Simulation summary

Formula	System	Method	Remark	Band composition (share of the assigned motion) [%]
H-terminated Si(100)-(2×1) (one H per dimer atom)	band of the rock of CH3 bonded to Si (mixed with the antisymmetric Si-C stretch of CH3 bonded to Si; the 3rd highest in wavenumber of 3 such; 3 modes per cell) at the reacting site after the step Si-H* + SiMe3Cl → Si-SiMe3* + HCl, 1.2 nm² supercell	r2SCAN+rVV10	the product may have lower forms	67